DFT results

Within HSE06, CaCuOF in P4/nmm is found to have a computed VBM–CBM gap of 1.54 eV.